{"compound": "Nb4Ga2C", "space_group": "F-43m", "method": "r2SCAN", "shear elastic modulus [GPa]": 115, "elastic modulus [GPa]": 291}
{"compound": "monoclinic ordered AgAlTe0.5S1.5", "space_group": "C2", "method": "r2SCAN", "shear elastic modulus [GPa]": 19, "elastic modulus [GPa]": 51}
{"compound": "Lu5Si3N", "space_group": "P63/mcm", "method": "r2SCAN", "shear elastic modulus [GPa]": 73, "elastic modulus [GPa]": 176}
{"compound": "orthorhombic intermetallic PrSn2", "space_group": "Cmmm", "method": "r2SCAN", "shear elastic modulus [GPa]": 31, "elastic modulus [GPa]": 77}
{"compound": "rhombohedral platinum monoboride", "space_group": "R-3m", "method": "PBEsol", "shear elastic modulus [GPa]": 66, "elastic modulus [GPa]": 181}
{"compound": "monoclinic Ca7NiSc16Se32 (calcium nickel scandium selenide)", "space_group": "C2/m", "method": "r2SCAN", "shear elastic modulus [GPa]": 34, "elastic modulus [GPa]": 83}
{"compound": "tetragonal Lu2CoAl4Ge2 (lutetium cobalt aluminum germanide)", "space_group": "I4/mmm", "method": "r2SCAN", "shear elastic modulus [GPa]": 72, "elastic modulus [GPa]": 176}
{"compound": "TaNbV", "space_group": "Fmm2", "method": "r2SCAN", "shear elastic modulus [GPa]": 55, "elastic modulus [GPa]": 148}